Simulation summary

amorphous InGaZnO4 (cooled at 3 K/ps), O atom (bonded to 1 In, 1 Ga and 1 Zn; 2.69 Å from the defect) at interstitial H (charge -1; as H on metal; nearest metals Ga at 1.6 Å, Zn at 1.8 Å, Zn at 2.5 Å, Ga at 2.6 Å and Zn at 2.7 Å) by r2SCAN (remark: such values missed their lab check; a learned potential made the glass; usually not the lowest form at this charge) → electric quadrupole coupling constant C_Q of the O-17 nucleus 4.43 MHz, asymmetry parameter η of the electric field gradient tensor 0.79
CH$_3$ adsorbed on CH$_3$-covered Ru(0001) (initial coverage 6.9 per nm²), periodic surface cell of 1.02 square nanometres by rev-vdW-DF2 → shortest C–Ru bond length between adsorbate and surface 2.30 Å, C–H bond distance in the adsorbate 1.12 Å